First-principles data

Crystal & Symmetry & Case & Method & Electron affinity χ [eV] \\
\hline
β-magnesium dichloride & - & 2D slab, 2-layer slab & rev-vdW-DF2 & 2.5 \\
hexagonal diamond (carbon) & - & (10-10) face, H-capped slab of thickness 4.4 Å & vdW-DF & 0.7 \\
ZrSSe & - & neutral Se vacancy in a sheet, 36-atom cell & HSEsol & 4.9 \\
Sc$_2$GeHfO$_7$(010) slab & Cm & 8.8 Å slab & BLYP & 2.7 \\